DD-r2SCAN predicts that a H_i-S_O pair in monoclinic hafnium dioxide (P21/c, No. 14) (O site, CN = 3 (Hf), d_avg = 2.08 Å, M = 1 μB (q = +2), 0 μB (q = +1)) (remark: it has rearranged away from the named sites; one charge is never the lowest (negative U); the host also self-traps holes; such barriers missed their lab check, and real ones can be far lower) has a classical barrier for hole capture at charge state +1 (configuration-coordinate diagram) of 0.14 eV and a ΔE_b for h⁺ capture (Marcus), initial charge state +1 of 0.04 eV. HSE06+D3(BJ)//r2SCAN+rVV10 predicts that a single Mn adatom on monolayer 1T-ZrS2 (remark: the same calculation in r2SCAN+rVV10 missed its lab check on metal adatoms; the program warned about an electronic state; may depend on the cell and k-mesh) has an adsorption energy relative to the free atom (negative = bound) of -2.443 eV. harmonic transition-state theory on r2SCAN+rVV10//rev-vdW-DF2 predicts that Si2Cl6(ads) → SiCl2SiCl3(ads) + Cl(ads) on Si-terminated NbSi2(10-12), N(CH3)2-precovered at 3.3 nm⁻² (simulation cell of 1.53 nm² in the surface plane) (remark: the same calculation in rev-vdW-DF2 missed its lab check on clean surfaces' barriers; an adsorbed state may be short-lived; the layer rearranges into a higher form than its reference, and a lower one may exist; the search may have missed a lower arrangement of the layer; getting through the layer probably has a higher barrier; may be too fast, as any rise to the separated fragments isn't counted) has a log10(k_1/s⁻¹), forward step, T = 200 °C of 11.9, a log10(k_1/s⁻¹), forward step, T = 300 °C of 11.9 and a log10(k_1/s⁻¹), forward step, T = 400 °C of 12.0. r2SCAN + harmonic transition-state theory predicts that interstitial He (He_i) diffusion in tetragonal tantalum metal (Ta) (P42/mnm, No. 136) (near-isotropic diffusion, value for the slowest direction) (remark: not checked against measurements) has a log₁₀[D(100 °C)/(m² s⁻¹)] of -12.9, a log₁₀[D(400 °C)/(m² s⁻¹)] of -10.0, a log₁₀[D(800 °C)/(m² s⁻¹)] of -8.7, an activation energy for diffusion from the Arrhenius slope at 400 °C of 0.46 eV and a log10 D_0 (D_0 in m²/s, T = 400 °C) of -6.5. PBE0-D3(BJ)//ωB97X-D3(BJ) gives the abstraction reaction SiHCl3 + GeH3 → SiHCl2 + GeH3Cl in the gas phase a ΔH_rxn at 298 K of 47.0 kJ/mol. r2SCAN+rVV10 gives the band of the O-H stretch of hydrogen-bonded OH bonded to Si (one mode per cell) at the reacting site before the step O-MoOCl3* + H → O-MoOCl2* + HCl (earlier: MoOCl4 binds at O-H and loses Cl as HCl) on α-cristobalite SiO2(101) with 4.9 single silanols per nm² (1.6 nm² cell) (remark: such values missed their lab check in r2SCAN+rVV10; rough for a hydrogen-bonded group) a 0→1 transition wavenumber (Morse oscillator estimate) of 3460 cm-1. PBEsol on r2SCAN geometries gives vacancy-assisted Re migration in hexagonal zirconium boride (ZrB2) (P6/mmm, No. 191) (substitutional on the Zr site, paired with V_Zr) (remark: the same calculation in r2SCAN missed its lab check; may not be converged with the cell's size) an extrinsic diffusion activation energy (fixed vacancy concentration) of 5.39 eV. r2SCAN on HSE06 geometries predicts that Os_Al in aluminium nitride (AlN) (net charge +3, S = 1 spin state, roughly trigonal (C_3v)) has a total spin population on the Al atoms of 0.15 electrons, a total spin population on the N atoms of 0.75 electrons and a total spin population on the Os atoms of 1.09 electrons. r²SCAN predicts that In-site-doped InSb (F-43m) with 4.5×10²⁰ Ca atoms per cm³ (3.12% of that sublattice) (without spin-orbit coupling, r2SCAN+rVV10 cell size and shape kept as before doping, periodically spaced neutral dopants) (remark: the same calculation in HSE06 missed its lab check) has a Burstein–Moss shift ΔE_BM (undoped host, rigid bands, same hole concentration) of 0.404 eV, a m_opt (pristine host, rigid-band model, equal hole density) of 0.375 m_0 and an unscreened plasma energy of the undoped host in the rigid-band approximation at the same hole concentration of 1.29 eV. HSE06 predicts that interstitial H near the interface of amorphous HfO2 on amorphous Al2O3 (1.9 Å into the amorphous Al2O3 from interface 1, bonded to 1 O at charge +1, bonded to 2 Al at charge -1) (remark: one site in one model; shallow levels aren't counted) has a stable charge state at the VBM of amorphous HfO2 of 1 e and a defect charge state with the Fermi level at the conduction band edge of amorphous HfO2 of -1 e. r²SCAN predicts that an O atom (bonded to 1 In, 1 Ga and 1 Zn; 3.06 Å from the defect) at interstitial H (charge -1; as H on metal; nearest metals In at 1.8 Å, In at 1.9 Å, In at 2.8 Å, Ga at 3.1 Å and In at 3.5 Å) in In-Ga-Zn oxide (amorphous, 5:1:6 metal atomic ratio) (remark: such values missed their lab check; a learned potential made the glass; usually not the lowest form at this charge; includes a lasting rearrangement of the glass) has a ¹⁷O quadrupolar coupling constant C_Q of 5.77 MHz and a quadrupolar asymmetry parameter η_Q of 0.45. ωB97M-V/SMD//B3LYP-D4 predicts that the aqueous cleavage of the Zr-O bond of ZrF3-OSi(OH)3 (a cluster model of a silicate of Zr) by HF (3 further explicit waters, etchant at 1 mol/L, a path on which the metal first binds the new group) (remark: this method missed its lab check; the change with temperature is unreliable; the metal has fewer neighbors than in many solids, so may react far more easily than its film; the metal may hold too few waters; ωB97M-V's barriers on metals are below measured ones; forms with a further bridge, which can be much lower, were left out) has a Gibbs free energy barrier at 80 °C (largest rise from the reactants or any preceding minimum) of 31.0 kJ/mol and a per-bond log10 TST rate (rate in s⁻¹) for 1 M etchant at T = 80 °C of 8.3. transition-state theory on PBEsol predicts that one Mn adatom on the Rh(111) surface biaxially compressed by 1.5% (remark: not checked against measurements; only a scale, as the barrier is under 3 kT) has a single-path hopping rate in the most favourable direction at 250 °C of 1.3e+11 s⁻¹ and a single-path hopping rate in the most favourable direction at 400 °C of 2.4e+11 s⁻¹. LAK with a full core hole on r2SCAN geometries predicts that an O atom (neighbours Zn at 1.92 Å (which has 4 O), Ga at 1.92 Å (5 O), In at 2.05 Å (6 O)) in In-Ga-Zn oxide (amorphous, 3:1:2 metal atomic ratio) (defect-free quenched configuration #5, spectral broadening 1 eV, measured ZnO peak used as the energy calibration standard) (remark: such values missed their lab check; a learned potential made the glass) has an O K-edge absorption onset at a cross section of 0.25 Mb of 531.53 eV, an O K-edge XAS centroid (528–548 eV) of 538.52 eV, an O K-edge NEXAFS peak position (1st of 2) of 533.4 eV and an E_peak (O K-edge XAS, 2nd of 2 peaks) of 538.8 eV. transition-state theory with Eckart tunneling on r2SCAN-D4//ωB97X-D3(BJ) predicts that the gas-phase protonolysis Ir(Me-amd)(CO)2 + HCOOH → Ir(HCOO)(CO)2 + HMe-amd (HMe-amd: N,N'-dimethylacetamidine, Me-amd: N,N'-dimethylacetamidinate) (remark: the same calculation in ωB97M-V missed its lab check on rates) has a base-10 logarithm of the limiting high-pressure rate constant k_∞ in cm³ molecule⁻¹ s⁻¹ at 100 °C of -18.1, a base-10 logarithm of the limiting high-pressure rate constant k_∞ in cm³ molecule⁻¹ s⁻¹ at 200 °C of -17.6, a base-10 logarithm of the limiting high-pressure rate constant k_∞ in cm³ molecule⁻¹ s⁻¹ at 300 °C of -17.2 and a base-10 logarithm of the limiting high-pressure rate constant k_∞ in cm³ molecule⁻¹ s⁻¹ at 400 °C of -16.9. RPBE//rev-vdW-DF2 predicts that the reaction SiH2I2* → SiH2I* + I* on Si-terminated tetragonal WSi2(112) precovered with 4.0 N(CH3)2 per nm² (1.24 nm² cell) (remark: not checked against measurements) has an energy change of the surface reaction, each species adsorbed on its own of 0.18 eV. r2SCAN on r2SCAN+rVV10 geometries gives one N2 molecule in a-Nb2O5 (at one cell's bottleneck, in a ring of 7 Nb and 7 O atoms, centred 2 Å from the nearest atom of the undisturbed glass, closest contact N to O 2.38 Å) (remark: not checked against measurements; a learned potential made the glass; bonds of the glass change; a lower path may be missing) an activation energy of permeability (peak of the lowest-barrier path across the glass, gas-phase reference) of 2.50 eV. HSE06 ΔSCF on r2SCAN+rVV10 geometries predicts that a Br atom (bonded to Ga of the surface; accepting 3 H bonds from O) of reacted HBr (split into Br (on Ga) and H (on O)) on hydroxylated (010) surface of β-Ga2O3 with OH densities of 5.8 nm⁻² (terminal) and 5.8 nm⁻² (bridging) (surface coverage 0.73 nm⁻²) (remark: not checked against measurements; other products may be lower) has a Br 3d5/2 BE shift (reference: Br attached to H in HBr vapor) of -3.67 eV. r²SCAN predicts that ZrN (Fm-3m) (under a constant hydrostatic tension of 2 GPa, in shear on (110) along [1-10], other stresses relaxed, stress and strain counted from the hydrostatic state) has a min. phonon freq. (10.5% shear strain, small-supercell q-points, excl. Γ acoustic modes, imaginary if < 0) of 2.17 THz. ωB97X-D3(BJ) gives the gas-phase ligand transfer Al(C2H5)2(CH3) + Al(CH3)3 → Al(C2H5)(CH3)2 + Al(C2H5)(CH3)2 a distance between the Al and C atoms of the reacting bond in the first reactant of 1.96 Å, an Al–C Mayer bond order in the first reactant (reacting bond) of 1.02, a Hirshfeld atomic charge on aluminum in reactant 1 of 0.58 e, a r(Al-C) for the reacting bond of reactant 2 of 1.96 Å, an Al-C Mayer BO (reacting bond, reactant 2) of 1.05 and an Al Hirshfeld charge (reactant 2) of 0.59 e. B3LYP-D4/C-PCM with no outer waters gives aqueous [Ba(H2SiO4)(H2O)8] (distorted capped square antiprismatic, singlet, ligand bound by 1 O, protonated at O ×2; ligand, in any protonation state: silicate) a maximum harmonic frequency ω_max of 3851 cm-1. HSE06 predicts that a P_Ge-Al_Ge pair in alpha-quartz germanium oxide (charge +1, spin 1/2, about C1 symmetry, nucleus: P with 4 O at 1.52 to 1.55 Å, part of the defect, 4.12 Å from the atom with the most spin) (remark: HSE06, which gave the structure, may spread the hole too far; the isotropic part lacks core polarization) has a ³¹P principal hyperfine coupling constant (smallest in magnitude) of 0.21 MHz, a ³¹P A-tensor principal component of second-largest magnitude of -0.85 MHz and a ³¹P A-tensor principal component of greatest magnitude of -1.07 MHz. PBE0-D3(BJ)/SMD//B3LYP-D4 with 12 explicit outer waters gives the deprotonation of [Cu(CH2N5)2(H2O)3] to [Cu(CH2N5)2(OH)(H2O)2]⁻ and H⁺ in aqueous solution (ligand, in any protonation state: 5-aminotetrazolate) (remark: the same calculation in ωB97M-V/SMD missed its lab check; the method's mean absolute error on like measurements is 2.2 log units) a negative base-10 logarithm of the acid dissociation constant at 25 °C of 5.3. DD-PBE0 on HSE06 geometries predicts that a Mg_Si-B_Si pair in 4H-carborundum (4H polytype, charge +1, spin 1, on the quasi-cubic site of Si and the quasi-cubic site of Si, about C1 symmetry, nucleus: Si with 4 C at 1.87 to 1.90 Å, 1.87 Å from the atom with the most spin) (remark: the isotropic part lacks core polarization) has a Fermi-contact hyperfine coupling a for silicon-29 of 9.96 MHz and a ²⁹Si anisotropic HFCC A_aniso (A∥ = A_iso + 2A_aniso) of -0.69 MHz. HSE06 on r2SCAN+rVV10 geometries gives wurtzite-type AlN with magnesium substituted on 37.5% and tungsten on 12.5% of the cation sites (fully relaxed, one Al24Mg18W6N48 SQS, lowest unconstrained polarization switching pathway found for 48 f.u.) (remark: not checked against measurements; a structure has almost no gap, so the k-mesh may be too coarse) an energy barrier for polarization reversal of 41.8 meV per formula unit. optB88-vdW//rev-vdW-DF2 gives the reaction Ni(iPr-amd)2* → Ni(iPr-amd)* + iPr-amd* on Ni/Si-terminated NiSi(111) precovered with 2.6 H per nm² (1.54 nm² cell, iPr-amd: N,N'-diisopropylacetamidinate) (remark: the same calculation in rev-vdW-DF2 missed its lab check on clean surfaces' barriers; the layer rearranges into a higher form than its reference, and a lower one may exist; the clean surface was searched harder than the layer; it binds differently on the clean surface; the clean surface's value is doubtful) a transition-state energy relative to that on the clean surface, both referenced to the gas phase of -0.65 eV. HISS predicts that a-InGaZnO (In:Ga:Zn = 2:1:2) with one O atom replaced by F (parent site O, CN = 4: Ga (1.90 Å), Zn (2.05, 2.05, 2.05 Å)) (remark: a learned potential made the glass; not checked against measurements; one site in one model) has a Fermi level, counted upwards from the conduction band minimum, at which the ion takes two electrons and parts into a neutral O vacancy and a distant ion (charge +1) of 0.52 eV. rev-vdW-DF2 gives Al(hfac)(CH3) adsorbed on Al/Cu-terminated η2-CuAl(001) (axes b < c < a) (hfac: hexafluoroacetylacetonate) (remark: this method missed its lab check) a reaction energy of formation from solid aluminum and the gases CH4, H2O, HF and H2 of 5.80 eV. r²SCAN predicts that Ga-site-doped GaSb (F-43m) with 5.5×10²⁰ Al atoms per cm³ (3.12% of that sublattice) (without spin-orbit coupling, r2SCAN+rVV10 cell size and shape kept as before doping, periodically spaced neutral dopants) (remark: not checked against measurements) has a host-core-aligned shift of the valence band maximum (VBM) with doping of -0.011 eV, a spectral weight P_Km(k) of the valence band edge state of 100 %, an Al share of the VB edge of 0.4 %, a conduction-band shift ΔE_c relative to the undoped crystal, aligned at the host cores of 0.037 eV, an unfolded spectral weight of the conduction band minimum of 99 % and an Al character of the CBM of 0.4 %. HISS predicts that Cr on B's site in BN (F-43m) (net spin 3 μB at charge 0 and 4 μB at charge -1) (remark: such barriers missed their lab check, and real ones can be far lower) has a classical electron capture barrier at charge 0 from the configuration coordinate diagram of 0.91 eV and a nonradiative electron capture barrier in the Marcus approximation, charge state 0 before capture of 0.80 eV. binary-encounter-Bethe (BEB) theory on Hartree-Fock orbitals with an ωB97M-V threshold gives gaseous AlMe2(NH2) (name: amidodimethylaluminium) (remark: this method missed its lab check) a maximum total ionisation cross section by electron impact of 11.6 Å². RPBE ΔSCF on r2SCAN+rVV10 geometries predicts that a Co atom (in C12H9Co2O6; bonded to 4 C; one of 2 alike) of reacted dicobalt hexacarbonyl tert-butylacetylene (split into C12H9Co2O6 (on Pt) and H (on Pt)) on bare Pt(111) (coverage 0.94 per nm²) (remark: not checked against measurements; other products may be lower; less sure for a transition metal in a compound) has a core-level Co 2p3/2 binding-energy shift (relative to Co bonded to 5 C and Co in gaseous CCTBA, after adding the adsorbate-free surface's work function) of -2.06 eV.